Ba2Ir3SbO12 (C2) / r²SCAN / calculated band gap with SOC: 0.07 eV
Pr6Fe13Au (I4/mcm), 197Au nuclear gamma resonance (NGR) spectrum / r²SCAN / Au quadrupole splitting: 2.55 mm/s / principal component of the electric field gradient at the gold site: 24.0 ×10²¹ V/m² / ηQ(Au): 0.00
magnesium monosulfide (R3m), electrons as charge carriers / HSE06 with spin–orbit coupling / Seebeck coefficient α for a doping density of 1e+19/cm³ at 900 K: -276 μV/K / Seebeck coefficient α for a doping density of 1e+20/cm³ at 900 K: -114 μV/K
Pt8Al2Ge (C2/m) / r²SCAN / ηQ(Ge): 0.05
La2Ni9In (Cmmm) / r2SCAN with spin–orbit coupling / μ_orb of La (spins ∥ b): -0.005 Bohr magnetons
Ti6IrBi (Pm-3), 193Ir Mössbauer spectrum / r²SCAN / Ir quadrupole splitting: -0.10 mm/s / principal component of the electric field gradient at the iridium site: -0.58 ×10²¹ V/m² / ηQ(Ir): 0.82
NaBa3TaO6 (R-3c), potassium replacing barium, in the growth that favours it most / r2SCAN with HSE06 band edges / ΔHf (EF = E_VBM + Eg/2): -0.49 eV
Fe2IrPt6 (Fmmm) / r2SCAN with spin–orbit coupling / magneto-crystalline anisotropy energy density K_MCA: 3.53 MJ/m³ / magnetic anisotropy ΔE: 1.4 meV per magnetic atom
LiYSiO4 (P2_1/c), p-type transport / HSE06 with spin–orbit coupling / peak τ-scaled power factor σS²/τ at 600 K: 12 ×10¹⁰ W/(m K² s) / peak τ-scaled power factor σS²/τ at 900 K: 15 ×10¹⁰ W/(m K² s)
FeNiSi2 (Cm) / r2SCAN with spin–orbit coupling / magneto-crystalline anisotropy energy density K_MCA: 0.083 MJ/m³ / magnetic anisotropy ΔE: 0.023 meV per magnetic atom
RbAuCl4 (C2/c) / r2SCAN with spin–orbit coupling (remark: The holes are so heavy that they may hop rather than move in bands, which the calculation assumes) / σ/τ (undoped, 900 K): 2.4e-05 ×10¹⁸ per Ω m s
Tb2OsB6 (Pbam), 189Os Mössbauer spectrum / r²SCAN / nuclear quadrupole coupling constant of osmium: 3.94 mm/s / principal component of the electric field gradient at the osmium site: 5.53 ×10²¹ V/m² / ηQ(Os): 0.98
KAgHfTe2Se (P2_1/m), nickel replacing hafnium / HSE (remark: further charges may be stable) / (-2/-1) double acceptor level above the valence band: 0.18 eV / (-2/-1) double acceptor level below the conduction band: 0.44 eV
NaZnSiO3(OH) (P212121), holes / HSE06 with spin–orbit coupling / peak τ-scaled power factor σS²/τ at 900 K: 29 ×10¹⁰ W/(m K² s)
Y5Co3 (I4/mcm) / r²SCAN / magnetic transition temperature from mean-field theory (MFT): 549 K / Curie-Weiss temperature θCW: 121 K
PuNI (P4/nmm) / r2SCAN+rVV10 / atomic volume: 23.7 Å³ per atom
CaIrF6 (R-3) / GW (G0W0 from r2SCAN) / calculated direct gap Eg^dir: 3.03 eV / abs(E_CBM↑ − E_CBM↓): 3.03 eV / VBM quasiparticle weight Z: 0.67 / Z_CBM: 0.65
BaSr2Zn2 (C2/c) / r²SCAN / product of resistivity and electron mean free path along the least favourable axis: 58.7 ×10⁻¹⁶ Ω m² / spin polarization P of the electric current: -19 %
SbI3/BiOBr heterobilayer / HSE06 with a spin-orbit shift / calculated band gap of the bottom layer: 3.008 eV / calculated band gap of the top layer: 2.416 eV
Gd2CF2 (P-3m1) / r²SCAN / 1D u_rms(Gd) at 0 K: 0.031 angstrom / 1D u_rms(C) at 0 K: 0.061 angstrom / 1D u_rms(F) at 0 K: 0.060 angstrom
Cu2HgO4 (I4_1/a), fluorine replacing oxygen, in equilibrium with the phases into which the crystal would decompose / r2SCAN with HSE06 band edges (remark: further charges may be stable) / ΔHf (EF = E_VBM + Eg/2): 0.26 eV
Ti3Mo2Ir (Cmmm), 193Ir nuclear gamma resonance (NGR) spectrum / r²SCAN / Ir quadrupole splitting: 3.01 mm/s / principal component of the electric field gradient at the iridium site: 19.4 ×10²¹ V/m² / ηQ(Ir): 0.20
CaPdAgAu (I-4m2) / r²SCAN / Au NQCC (absolute value): 250 MHz / maximum gold nuclear quadrupole resonance (NQR) frequency: 125 MHz
Ba2Sc2(B2O5)(BO3)2 (C2/c), gadolinium replacing scandium, site 4a at 0 0 0, in the growth that favours it most / r2SCAN with HSE06 band edges / ΔHf (EF = E_VBM + Eg/2): 0.56 eV